| Formula | Space group | Theory | Shear modulus [GPa] | Young's modulus [GPa] |
|---|---|---|---|---|
| potassium sodium copper sulfide KNaCu6S4 | R-3m | r²SCAN+rVV10 | 14 | 35 |
| HfCsO2F | P4/mmm | r²SCAN+rVV10 | 90 | 222 |
| Ru4Co2V2Ta3TiCaSb7 | R3m | DFT (r2SCAN) | 60 | 157 |
| copper scandium telluride CuScTe2 | P3m1 | DFT (r2SCAN) | 26 | 68 |